cubic Al (No. 225), Al-site Mo impurity at the 60° dislocation (b = 1/2⟨110⟩), Burgers vector b = 1/2⟨110⟩, ξ = ⟨110⟩, glide on (111), linear defect density of 1 per 8.5 Å by GGA-PBEsol => bulk value of the shortest Mo bond length 2.77 Å, Löwdin atomic charge on Mo (bulk) 0.12 e
interstitially incorporated Mo in amorphous MgSiO₃, in the +3 charge state, mean over the most stable site of each cell by r²SCAN (remark: this method missed its lab check; a learned potential made the glass) => nearest-neighbor distance of Mo 2.04 Å
cubic Ta (No. 229), Ta-site Mo at an edge dislocation with b ∥ ⟨100⟩, dislocation with b = ⟨100⟩ lying along ⟨011⟩ in the (011) slip plane, defect–image distance 9.3 Å along the line by GGA-PBEsol => dNN(Mo) at the dislocation core 2.60 Å, Löwdin charge on Mo at the dislocation core 0.02 e, lowest-energy site to core center distance 1.2 Å, excess Voronoi volume of the lowest-energy site, evaluated in the undecorated dislocation core -9.6 %